Calculated properties

## zinc-blende GaP (F-43m), Cd on Ga's site, charge -1
r2SCAN results
remark: such values missed their lab check, which had only other elements; one k-point can split like atoms by about 0.3 eV
mean initial-state P 2p binding energy shift of 4 atoms at 2.5 Å from the defect centre, relative to the pristine crystal: -0.73 eV
mean initial-state Ga 2p binding energy shift of 12 atoms at 3.9 Å from the defect centre, relative to the pristine crystal: -0.37 eV